Computed values

orthorhombic Cr2Ru3Rh3Zn4 [Pmmm, #47] / SCAN+rVV10 (remark: doubtful: it includes the strain energy of another functional's geometry) / ΔHf -0.11 eV per atom
tetragonal MnFe3Co3Pt [P4mm, #99] / PET-OMat-S (machine-learned potential) (remark: not the ground state) / ΔHf -0.02 eV per atom
tetragonal GeSnSTe [P4/mmm, #123] / DFT-LDA / ΔHf -0.15 eV per atom
triclinic Li7Nb12N24 [P-1, #2] / HSE06 hybrid DFT / ΔHf -0.52 eV per atom
tetragonal Sc4Bi2PSe [P4/mmm, #123] / r2SCAN+rVV10 (remark: doubtful: it includes the strain energy of another functional's geometry) / ΔHf -1.21 eV per atom
tetragonal Rb2CaMgSb2 [I4mm, #107] / GGA-PBEsol / ΔHf -0.68 eV per atom
monoclinic La5YSb6 [C2/m, #12] / GGA-PBEsol / ΔHf -1.24 eV per atom
Pt3ZnPbSb [Cm] / HSE06 hybrid DFT (remark: doubtful: it includes the strain energy of another functional's geometry) / ΔHf -0.49 eV per atom